formula & space group & case & method & result \\
\hline
AlB7N8 & No. 42 & - & r2SCAN+D3(BJ) & lattice parameter a 5.172 Å; lattice parameter b 12.91 Å; unit cell dimension c 8.958 Å; theoretical density 2.384 g/cm³; mean nearest-neighbour distance 1.471 Å \\
Ga4PAs3 & No. 25 & - & PBEsol & lattice parameter a 3.966 Å; lattice parameter b 7.934 Å; unit cell dimension c 5.591 Å; theoretical density 5.047 g/cm³; mean nearest-neighbour distance 2.405 Å \\
Si5C3 & No. 8 & - & r2SCAN & lattice parameter a 10.90 Å; lattice parameter b 3.198 Å; unit cell dimension c 5.739 Å; theoretical density 2.971 g/cm³; mean nearest-neighbour distance 1.946 Å; conventional unit cell angle β 99.67 degrees \\
Cu4SiCO6 & No. 5 & pressurized to 8 GPa & PBE & lattice parameter a 5.689 Å; lattice parameter b 10.37 Å; unit cell dimension c 5.471 Å; theoretical density 4.248 g/cm³; mean nearest-neighbour distance 1.597 Å; minimum distance from C to its nearest neighbors 1.275 Å \\